CaPd(PO4)2 [P-3, No. 147] was studied in DFT (r2SCAN), where its electron effective mass in the ab plane equals 11 m_0 and its c-axis electron effective mass equals 11 m_0.